## amorphous SiO2 on single-layer MoS2, S atom (bonded to 3 Mo at 2.35 to 2.36 Å; 1.0 Å from the defect's centre; 1.8 Å into the monolayer MoS2 from the interface) at an S vacancy (charge +1; spin moment 1 μB; 1.5 Å into the monolayer MoS2 from the interface) in a stack
PBEsol ΔSCF on HSE06+D3(BJ) geometries results
remark: atoms' shifts narrowly missed their lab check; one small model of the interface; includes a wider rearrangement of the stack; atoms move off their sites
contribution of initial-state effects to the sulfur 2p XPS shift compared with the same atom without the defect: 0.33 eV
core-hole screening contribution to the S 2p shift with respect to the same atom in the absence of the defect: -0.19 eV